DFT results

amorphous SiO2 with 4.1 OH per nm², band of the O-H stretch of weakly hydrogen-bonded OH bonded to Hf and Si (one mode per cell) at the reacting site after the step (O)2HfCl2* + H2O → (O)2HfCl(OH)* + HCl (earlier: HfCl4 binds at O-H and loses Cl as HCl, then the grafted group loses Cl as HCl to another O-H), 1.5 nm² cell by DFT (PBEsol) (remark: such values missed their lab check in r2SCAN+rVV10; one small patch, and a learned potential made the glass; the product may have lower forms) → harmonic vibrational wavenumber ν̃ 3453 cm⁻¹